[DFT (r2SCAN)] Np2Sb [P63/mmc, #194]: Im ε_inter at ħω = 0.5 eV = 53, Im ε_inter at ħω = 0.75 eV = 53, Im ε_inter at ħω = 1 eV = 41, Im ε_inter at ħω = 1.25 eV = 30, Im ε_inter at ħω = 1.5 eV = 25, Im ε_inter at ħω = 2 eV = 25
[DFT (r2SCAN)] Ga6Al7 [C2/m, #12]: Im ε_inter at ħω = 0.5 eV = 273, Im ε_inter at ħω = 0.75 eV = 140, Im ε_inter at ħω = 1 eV = 88, Im ε_inter at ħω = 1.25 eV = 67, Im ε_inter at ħω = 1.5 eV = 46, Im ε_inter at ħω = 2 eV = 22
[r2SCAN+rVV10] Cu3SbTe4 [I-42m, #121]: Im ε_inter at ħω = 0.5 eV = 25, Im ε_inter at ħω = 0.75 eV = 17, Im ε_inter at ħω = 1 eV = 9.1, Im ε_inter at ħω = 1.25 eV = 6.4, Im ε_inter at ħω = 1.5 eV = 6.9, Im ε_inter at ħω = 2 eV = 13
[DFT (r2SCAN)] La2PtCuSn4 [Amm2, #38]: Im ε_inter at ħω = 0.5 eV = 51, Im ε_inter at ħω = 0.75 eV = 40, Im ε_inter at ħω = 1 eV = 37, Im ε_inter at ħω = 1.25 eV = 33, Im ε_inter at ħω = 1.5 eV = 26, Im ε_inter at ħω = 2 eV = 19